[r2SCAN] Na3RuH7 in P42/mnm: formation enthalpy = -0.34 eV/atom
[r2SCAN+rVV10] Ni-Bi compound NiBi2 in C2/m, monoclinic: formation enthalpy = 0.00 eV/atom
[r2SCAN] Ca2(CN2)F2 in P-3m1: formation enthalpy = -2.39 eV/atom
[r2SCAN] BaNiS2 (barium nickel sulfide) in P4/nmm, tetragonal: formation enthalpy = -1.44 eV/atom